Calculated properties

crystal	symmetry	system	functional	result
Li2NiZnSb2	Pna2_1	(001)-oriented surface	RPBE	DFT (RPBE) adsorption energy for H* 0.32 eV
Cs4K3Mg6F19	I4/mmm	-	r2SCAN+rVV10	magnetization M 0.00 μB per atom
YZrRe4	P63mc	(0001) surface	DFT-r2SCAN	specific surface energy 2.61 J m-2
KSrCaYTe4	P2/m	Te vacancy	r2SCAN+rVV10, against HSE06's band edges	defect donor level below the conduction band edge 0.22 eV; depth of the deepest CTL from the closest band edge 1.05 eV